According to r²SCAN, Hf2ZrNi4Ge2Si2 (space group Immm) has an energy of formation of -0.84 eV per atom. At the BEEF-vdW level, PdPtTa<sub>6</sub> (space group Pm-3, no. 200) (-0.8% uniaxial deformation along [111]) shows a density of states within about 0.2 eV of the Fermi level of 1.073 states/eV per atom, an energy relative to the unstrained cell of 0.695 meV/atom and a uniaxial stress, positive in tension of -1.548 GPa.